r²SCAN run on Y₂InSi₂ [P4/mbm], (210) slab finished: surface energy = 0.98 J/m²